Computed values

## CO on Mo(110) bearing a (2×1) half layer of O at threefold sites, coverage 0.89 × 10¹⁴ cm⁻², molecular state
RPBE results
d_min(C_ads-Mo_surf): 2.04 Å